Simulation summary

Task: estimate the r2SCAN+rVV10 result for a (001)-oriented VTe₂ surface (C2/m).
Answer: γ_surf 0.20 J m-2

Task: estimate the G0W0 from r2SCAN result for Mg2BeSi3N6 (Pna21).
Answer: offset of the lowest direct bandgap above the fundamental bandgap in one-shot GW before excitonic corrections 0.46 eV

Task: estimate the r2SCAN meta-GGA result for RbYO₂ (R3̄m).
Answer: magnetic moment 0.00 μB per atom

Task: estimate the r2SCAN+U result for Zn₂CoMnO₄ (Pm).
Answer: maximum longitudinal piezoelectric stress coefficient 1.18 C m⁻², largest d_33 over all crystal orientations 14.0 pC/N, largest shear component of the piezoelectric tensor d_ij 20.3 pC/N, piezoelectric d coefficient for hydrostatic loading 0.2 pC/N and maximum e31,f 1.30 C m⁻²

Task: estimate the r2SCAN+rVV10 result for CrRuTe₃ (P2/c).
Answer: cell volume per atom 22.9 Å3/atom

Q: What does r2SCAN+rVV10 give for Y₃BiO₆ (P1̄)?
A: The volumetric mass density is 6.17 g/cm3, the E_compound − E_competing phases is 84 meV/atom and the cohesive energy is 6.47 eV/atom.

Q: What does r2SCAN meta-GGA give for ZnSeI₄ (I4̄)?
A: The volumetric mass density is 4.70 g/cm3 and the cohesive energy is 1.77 eV/atom.

Task: estimate the r2SCAN meta-GGA result for NaLiCuOF₂ (P2₁/c) (remark: the magnetic order is undecided).
Answer: highest magnetic moment on any atom 0.61 μB, magnetic polarization J 0.06 T and energy gain of the FM state over the most stable alternative spin configuration -76 meV per magnetic atom